Computed values

CoCuSnTi in F-43m, As_{Sn} defect, 1/8 substitution by PBEsol (remark: doubtful: the moment doesn't fit the electron count, so bands are partly filled on this k-mesh) => total spin magnetic moment of the cell 0.780 μ_B, maximum atom-resolved spin moment 0.134 μ_B
BrF3PdRb2 in Amm2, neutral V_{Rb} defect, 28-atom supercell by r2SCAN+D3(BJ)-ATM => total spin magnetic moment of the cell 1 μ_B, maximum atom-resolved spin moment 0.158 μ_B
Pt2Cu in Cmcm, (001) surface, 3.9 Å film by PBEsol => DOS near EF (about ±0.2 eV) 1.291 states/eV per atom
CGe3Si9Sn in Cm by HSE06 => calculated band gap 0.00 eV
CoCuInNb in F-43m, (110) surface plane, 10.8 Å thick film by r2SCAN+rVV10 => surface energy 2.13 J/m2
CSi3Sn in C2/m, neutral V_{Si} defect (next to 1 C), 30 atoms per supercell, pure elements as reference by PET-OMat-S (machine-learned potential) => formation enthalpy -0.79 eV
MnSiSr in P4/nmm, (100) surface plane, 3.9 Å thick film by PBEsol+SOC => calculated band gap 0.00 eV
As2Ni4Y in P4_2/mnm, (001) surface plane, 3.7 Å thick film by PBEsol+DMFT => long-time d-shell moment in the paramagnet (maximum over sites) 0.167 μ_B, maximum equal-time d-shell moment 1.003 μ_B, quasiparticle mass enhancement 1.644